Computed values

PET-OMat-S (machine-learned potential) predicts that SnGe4 [R3m, no. 160] (+0.8% axial strain in the [0001] direction) has a lowest optical phonon at the zone centre (negative if imaginary) of 35.23 cm⁻¹.

DFT (PBEsol) gives TaAgCo4 [F-43m] a lowest optical phonon at the zone centre (negative if imaginary) of 137.1 cm⁻¹.

DFT (r2SCAN) predicts that Hg4OTe3 [P3m1] has a lowest optical phonon at the zone centre (negative if imaginary) of -140.9 cm⁻¹.

DFT (r2SCAN) gives RbBiIn2Cl6 [R3, no. 146] (remark: doubtful: it relaxed to a cell whose proportions differ from the given one's by over 8%) a lowest optical phonon at the zone centre (negative if imaginary) of 28.87 cm⁻¹.

HISS predicts that Ag2ZnSiS4 [I-4] (+1.6% uniaxial strain along [110], other dimensions held) has a lowest optical phonon at the zone centre (negative if imaginary) of 41.39 cm⁻¹.

DFT (r2SCAN) predicts that CuY3N [Pm-3m, no. 221] has a lowest optical phonon at the zone centre (negative if imaginary) of 60.36 cm⁻¹.

DFT (PBEsol) gives L12 TaRh3 [Pm-3m] (-1.2% uniaxial strain along [110]) a lowest optical phonon at the zone centre (negative if imaginary) of 130.9 cm⁻¹.

DFT (r2SCAN) gives AgPS3 [Immm, no. 71] a lowest optical phonon at the zone centre (negative if imaginary) of -109.2 cm⁻¹, a mean electronic relative permittivity of 4.841 and a long-wavelength refractive index (mean over directions) of 2.200.

DFT (PBEsol) predicts that Nb10MnRe [I4/mmm, no. 139] has a lowest optical phonon at the zone centre (negative if imaginary) of 75.11 cm⁻¹.

PET-OMat-S (machine-learned potential) gives iron disilicide [P4/mmm, no. 123] ((001) in-plane biaxial strain of -1.6%) a lowest optical phonon at the zone centre (negative if imaginary) of 218.5 cm⁻¹.

PET-MAD-S 1.6 (machine-learned potential) gives Li2RaSiS4 [I-42m] a lowest optical phonon at the zone centre (negative if imaginary) of 63.98 cm⁻¹.

SevenNet-l3i5 (machine-learned potential) predicts that BaLaZn2Si2 [P-3m1, no. 164] ((0001) in-plane biaxial strain of +1%) has a lowest optical phonon at the zone centre (negative if imaginary) of 55.45 cm⁻¹.

PET-OMAD-S (machine-learned potential) gives LaScPt2Zn [I-4m2, no. 119] ((001) in-plane biaxial strain of -1.5%) a lowest optical phonon at the zone centre (negative if imaginary) of 71.91 cm⁻¹.

DFT (PBEsol) gives Bi4O7 [P-1] (-2% biaxial strain in the (001) plane) a lowest optical phonon at the zone centre (negative if imaginary) of 49.75 cm⁻¹.

PET-OMat-S (machine-learned potential) gives HgSn2ZnTe4 [C2/m, no. 12] a lowest optical phonon at the zone centre (negative if imaginary) of 28.06 cm⁻¹.

MACE-MPA-0+D3(BJ) (machine-learned potential) gives Mg2CdZnO4 [I-42m, no. 121] a lowest optical phonon at the zone centre (negative if imaginary) of 121.4 cm⁻¹.